Simulation summary

compound  system  functional  length of the defect's N-O bond [Å]
cubic yttrium oxide  nitrogen-calcium pair (N_O–Ca_Y), charge +1, C1 symmetry  PBEsol at r2SCAN's lattice  1.385